{"formula": "Ta3Nb3AsP5", "sg": "P1", "case": "W substituting for Ta (next to 4 As and 2 P), 1 in 12", "xc": "HSE06 hybrid DFT", "theoretical HOMO-LUMO energy gap ΔEHL [eV]": 0.000}
{"formula": "hexagonal cadmium selenide", "case": "substitutional vanadium impurity at the Cd site, 1-in-18 replacement", "xc": "TASK", "theoretical HOMO-LUMO energy gap ΔEHL [eV]": 0.000}
{"formula": "SrCaAgBi", "sg": "F-43m", "case": "neutral Bi-on-Ca antisite, 32-atom cell", "xc": "r2SCAN meta-GGA", "theoretical HOMO-LUMO energy gap ΔEHL [eV]": 0.000}
{"formula": "tetragonal tungsten trioxide (WO₃)", "sg": "P4̄2₁m", "case": "Sc(W), 1-in-8 replacement", "xc": "DD-PBE0", "theoretical HOMO-LUMO energy gap ΔEHL [eV]": 1.451, "total spin moment ms of the cell [Bohr magnetons]": 3, "maximum local spin moment [Bohr magnetons]": 1.004}
{"formula": "monoclinic Ge₂Si₉C", "sg": "Cm", "case": "Ga(Si) (site 3 of 5), 1-in-36 replacement", "xc": "HSE06 hybrid DFT", "theoretical HOMO-LUMO energy gap ΔEHL [eV]": 0.000}
{"formula": "HgZn2SSe2", "sg": "Pm", "case": "Al substituting for Zn (site 2 of 4), 1 in 8", "xc": "GGA-PBEsol", "theoretical HOMO-LUMO energy gap ΔEHL [eV]": 0.000}
{"formula": "rhombohedral B₄P₂AsSb", "sg": "R3m", "case": "V(As)⁰, 72 atoms per supercell", "xc": "HSE06 hybrid DFT", "theoretical HOMO-LUMO energy gap ΔEHL [eV]": 0.000, "total spin moment ms of the cell [Bohr magnetons]": 1, "maximum local spin moment [Bohr magnetons]": 0.162}
{"formula": "rhombohedral InAl₅As₆", "sg": "R3", "case": "V(As)⁰ (site 3 of 4), 24 atoms per supercell", "xc": "HSE06 hybrid DFT", "theoretical HOMO-LUMO energy gap ΔEHL [eV]": 0.000, "maximum local spin moment [Bohr magnetons]": 0.081}
{"formula": "AgFeZr2F11", "sg": "C2/m", "case": "Sc substituting for Zr, 1 in 4", "xc": "WC", "theoretical HOMO-LUMO energy gap ΔEHL [eV]": 0.000}
{"formula": "InGa7Te3Se5", "sg": "P3m1", "xc": "rVV10", "theoretical HOMO-LUMO energy gap ΔEHL [eV]": 0.030}
{"formula": "orthorhombic BaAu₂GeTe₄", "sg": "I222", "case": "Si(Ge), 1-in-4 replacement", "xc": "GAM", "theoretical HOMO-LUMO energy gap ΔEHL [eV]": 0.096}
{"formula": "LiCdPSe4", "sg": "I-4", "case": "neutral P vacancy, 35-atom cell", "xc": "r2SCAN50", "theoretical HOMO-LUMO energy gap ΔEHL [eV]": 3.520, "total spin moment ms of the cell [Bohr magnetons]": 1, "maximum local spin moment [Bohr magnetons]": 0.301}